Calculated properties

According to r²SCAN, tetragonal Sc5CuZn4 (P4/mmm) has an elastic constant (C11) of 128 GPa, an elastic constant (C12) of 61.7 GPa, an elastic constant (C13) of 65.7 GPa, an elastic constant (C33) of 123 GPa, an elastic constant (C44) of 70.3 GPa and an elastic constant (C66) of 70.8 GPa.
According to r²SCAN, Na2PuSnS4 (P2/m) has a states at the Fermi level of 0.29 per eV per atom.
According to r2SCAN+U, triclinic Mn3Fe2V(PO4)6 (P1) has a gap slope with pressure of -2.0 meV/GPa, a computed gap slope with log volume of 0.26 eV, a log moment slope with log volume of 0.18 and a hydrostatic bulk modulus of 134 GPa.
At the r²SCAN level, rhombohedral Ca2Pd6ZnB (R-3m) shows an electrons per atom (filled shells, Pd 4d) of 9.4, a band centre from the Fermi level (filled shells, Pd 4d) of -2.92 eV, an electrons per atom (filled shells, Zn 3d) of 10, a band centre from the Fermi level (filled shells, Zn 3d) of -7.21 eV, an electrons per atom (filled shells, B 2p) of 2.4 and a band centre from the Fermi level (filled shells, B 2p) of -4.71 eV.
According to r²SCAN, Ca4ZrNb3N8 (R-3m) has a bulk modulus of 197 GPa.
According to r²SCAN, Nb6MnSn (Pm-3) has a nearest neighbours (Nb–Nb) of 2.53 Å, a nearest neighbours (Nb–Mn) of 2.91 Å and a nearest neighbours (Nb–Sn) of 2.95 Å.
According to r²SCAN, DyPtSi (Pnma) has a mean Bader charge (Dy) of 1.67 e, a mean Bader charge (Pt) of -1.73 e and a mean Bader charge (Si) of 0.06 e.
According to r²SCAN, monoclinic Sr3Mg7Pd4 (C2/m) has a mean Bader charge (Sr) of 1.29 e, a mean Bader charge (Mg) of 1.14 e and a mean Bader charge (Pd) of -2.96 e.